formula & system & functional & remark & result \\
\hline
ZrO$_2$:Mg,Ta (6.25 and 12.5 cat%, respectively) in the monoclinic P21/c phase & fully relaxed Zr$_{26}$Ta$_4$Mg$_2$O$_{64}$ supercell, one special quasi-random structure & r2SCAN+rVV10 & - & Ta effective coordination number 6.3; mean bond length around Ta 2.032 Å; Zr effective coordination number 6.7; mean bond length around Zr 2.137 Å; Mg effective coordination number 6.4; mean bond length around Mg 2.158 Å \\
tetragonal Hf$_{0.5}$Zr$_{0.5}$O$_2$:Ca,Ta (P42/nmc, 6.25% Ca and 12.5% Ta relative to all cations) & fully relaxed Hf$_{13}$Zr$_{13}$Ta$_4$Ca$_2$O$_{64}$ supercell, one special quasi-random structure & r2SCAN+rVV10 & the tetragonal cell is distorted, and is tetragonal only on average & Ta effective coordination number 5.5; mean bond length around Ta 1.978 Å; Hf effective coordination number 6.3; mean bond length around Hf 2.119 Å; Zr effective coordination number 6.3; mean bond length around Zr 2.135 Å \\